{"formula": "reaction Ni(tmeda)Cl2* → Ni(tmeda)Cl* + Cl* on Ni/Si-terminated NiSi(111) precovered with 2.6 H per nm²", "case": "1.54 nm² cell, tmeda: tetramethylethylenediamine", "xc": "harmonic transition-state theory on RPBE//rev-vdW-DF2", "remark": "an adsorbed state may be short-lived; may be too fast, as any rise to the separated fragments isn't counted; may be bound too weakly, as this method favours another spin", "log10 of the forward rate constant in s⁻¹ (200 °C)": 10.8, "log10 of the forward rate constant in s⁻¹ (300 °C)": 11.1, "log10 of the forward rate constant in s⁻¹ (400 °C)": 11.3}
{"formula": "gaseous BPhCl2⁺", "case": "doublet, cation of: dichloro(phenyl)borane", "xc": "ωB97X-D3(BJ)", "B-C distance (center to ligand) [Å]": 1.584, "B-Cl distance (center to ligand) [Å]": 1.729, "smallest C-B-Cl angle [degrees]": 119, "largest C-B-Cl angle [degrees]": 120, "Cl-B-Cl angle [degrees]": 121}
{"formula": "Sn-doped polar orthorhombic ZrO2 (Pca2₁) with Sn on 6.25% of cation sites", "case": "εxx = εyy = 0% referred to the polar phase's (001) plane, this phase's own lowest-energy orientation, one SQS realization, Zr30Sn2O64", "xc": "r2SCAN+rVV10", "volume per cation site [Å³]": 33.90, "mean in-plane stress (positive if tensile) [GPa]": 0.0}
{"formula": "bare θ-TaN(0001), ending in Ta", "case": "surface Ta atom (bonded to 3 N, and to O of the adsorbate; level with the adsorbate-free surface's top heavy atom; one of 2 alike) beside reacted HCOOH (split into CH2O (on Ta) and O (on Ta)), coverage 1.12 × 10¹⁴ cm⁻²", "xc": "r2SCAN ΔSCF on r2SCAN+rVV10 geometries", "remark": "its lab check passed, but had no case like this; the surface is metastable, as it has a lower form; other products may be lower", "core-level Ta 4f7/2 binding-energy shift (relative to the substrate's own line) [eV]": -0.54, "initial-state part of the Ta 4f7/2 shift (relative to the substrate's own line) [eV]": -0.14, "final-state (screening) part of the Ta 4f7/2 shift (relative to the substrate's own line) [eV]": -0.40}
{"formula": "ordered Ga0.25Al0.75P", "sg": "#215", "case": "Hf substitutional on Ga (Hf_{Ga}), ordered alloy", "xc": "HSE06 hybrid DFT", "remark": "a further charge may be stable; this method missed its lab check", "highest stable charge [e]": 1, "lowest stable charge [e]": 0.00}
{"formula": "ZnO (wurtzite), Mn content 4.17% of cation sites", "case": "zero external stress, random alloy modelled by one Zn46Mn2O48 SQS", "xc": "HSE06 on r2SCAN+rVV10 geometries", "remark": "this method missed its lab check", "calculated band gap (counting any defect levels) [eV]": 1.9}
{"formula": "amorphous InGaZnO4 surface with 6.9 OH groups per nm²", "case": "band of the O-H stretch of hydrogen-bonded OH bonded to Ga and In (one mode per cell) at the reacting site before the step O-H* + MoO2Cl2 → O-MoO2Cl* + HCl, in-plane cell area of 1.2 nm²", "xc": "r2SCAN+rVV10", "remark": "not checked against measurements; one small patch, and a learned potential made the glass", "infrared intensity (per cell, field normal to the surface) [km/mol]": 9.2}
{"formula": "beta-Ga2O3", "sg": "C2/m", "case": "S on O's site, charge +1, spin 1/2, on the O site with 3 Ga at a mean 1.91 Å, about C1 symmetry, nucleus: O with 3 Ga at 1.87 to 2.06 Å, 2.54 Å from the atom with the most spin", "xc": "r2SCAN on HSE06 geometries", "remark": "this charge is never the stable one; in a test radical the isotropic part was over 25% off the all-electron value", "isotropic ¹⁷O hyperfine coupling a [MHz]": -80.8, "axial ¹⁷O hyperfine coupling b (A∥ = a + 2b) [MHz]": -42.3}
{"formula": "perovskite SrZrO3 with 1 N for O and 1 F for O in 8 formula units", "case": "lowest arrangement found, stress-free, space group P1, pseudocubic axes a ≤ b ≤ c, single domain at 0 K and fixed strain", "xc": "r2SCAN+rVV10 with PBEsol's Born charges and ε∞", "remark": "this method missed its lab check; the cell is polar, so this may be a frozen ferroelectric's response", "mean static permittivity": 32.4, "static permittivity along a": 32.9, "static permittivity along b": 31.5, "static permittivity along c": 32.9}
{"formula": "the reaction SiH2I2* → SiH2I* + I* on Si-terminated PtSi(011) (axes b < a < c) precovered with 15.8 Si per nm²", "case": "1.58 nm² cell", "xc": "RPBE//rev-vdW-DF2", "remark": "the surface itself rearranges; the layer rearranges into a lower form than its reference; the search may have missed a lower arrangement of the layer", "reverse activation barrier from the separately adsorbed products [eV]": 1.71}
{"formula": "amorphous In-Ga-O with In:Ga = 1:1", "case": "In atom (bonded to 5 O and 1 H; to 5 O without the defect; 2.23 Å from the defect) at interstitial H (charge -1; as H on metal; nearest metals In at 1.8 Å, In at 2.2 Å, In at 2.5 Å, Ga at 3.0 Å and Ga at 3.2 Å)", "xc": "r2SCAN meta-GGA", "remark": "such values missed their lab check, which had only other elements; a learned potential made the glass; usually not the lowest form at this charge", "quadrupole coupling C_Q of ¹¹⁵In [MHz]": 269, "field-gradient asymmetry η": 0.81}
{"formula": "(10-10)-oriented InN surface", "sg": "#186", "case": "hexagonal wurtzite, slab model 18.4 Å thick, atomic positions relaxed in the 1×1 surface unit cell, split between atomic planes spaced 2.05 Å, each surface exposing both indium and nitrogen", "xc": "r2SCAN meta-GGA", "remark": "may be a surface state", "depth of the highest filled level below the vacuum level [eV]": 5.24}
{"formula": "Y- and Nb-codoped o-HfO2 (Pca2₁), Y at 6.25% and Nb at 6.25% of the cation sublattice", "case": "(001) film, equibiaxial strain 0%, one SQS realization, cell contents Hf28Y2Nb2O64", "xc": "r2SCAN+rVV10", "mean Bader charge of O [e]": -1.35}
{"formula": "α-cristobalite SiO2(101) slab with 4.9 single Si–OH groups per square nanometer of surface", "case": "reaction O-Zr(C5H5)(NMe2)2* + H2 → O-ZrH(C5H5)(NMe2)* + HNMe2 (co-reactant's ligand exchange; following O-H* + ZrCp(NMe2)3 → O-Zr(C5H5)(NMe2)2* + HNMe2; the grafted Zr is bonded to one O of the surface), in-plane supercell area of 1.63 nm²", "xc": "transition-state theory on r2SCAN+rVV10", "remark": "this method missed its lab check on barriers", "log10 of the rate of crossing the barrier in s⁻¹ (from the gas at 1 Torr, per free site, 100 °C)": -8.4, "log10 of the rate of crossing the barrier in s⁻¹ (from the gas at 1 Torr, per free site, 200 °C)": -5.6, "log10 of the rate of crossing the barrier in s⁻¹ (from the gas at 1 Torr, per free site, 300 °C)": -3.9, "log10 of the rate of crossing the barrier in s⁻¹ (from the gas at 1 Torr, per free site, 400 °C)": -2.6}
{"formula": "ferroelectric orthorhombic HfO2", "case": "W substitutional on Hf (W_{Hf}), charge 0, spin 1, about C1 symmetry, nucleus: O with 1 W at 2.04 Å and 2 Hf at 2.13 to 2.14 Å, 2.04 Å from the atom with the most spin", "xc": "HSE06 hybrid DFT", "remark": "the electron may be partly the host's own", "isotropic ¹⁷O hyperfine coupling a [MHz]": 1.95, "axial ¹⁷O hyperfine coupling b (A∥ = a + 2b) [MHz]": 2.47, "quadrupole coupling eQVzz/h of ¹⁷O [MHz]": 2.97, "field-gradient asymmetry η": 0.80, "net spin on the atom (in its Voronoi cell) [electrons]": 0.077, "net p spin on the atom (in its PAW sphere) [electrons]": 0.020}
{"formula": "two GaSe-type Ga2SSe layers, Se-Ga-Ga-S (from the bottom) on S-Ga-Ga-Se (from the bottom), AbbA CbbC stacked", "case": "stacking listed bottom to top, anions in uppercase", "xc": "r2SCAN+rVV10", "remark": "not checked against measurements", "valence band maximum relative to the vacuum above (at 0.17 of the way from Γ to K) [eV]": -6.066, "share of the valence band maximum on layer 1 from the bottom [%]": 50, "share of the valence band maximum on layer 2 from the bottom [%]": 50, "conduction band minimum relative to the vacuum above (at M) [eV]": -3.874, "share of the conduction band minimum on layer 1 from the bottom [%]": 50, "share of the conduction band minimum on layer 2 from the bottom [%]": 50}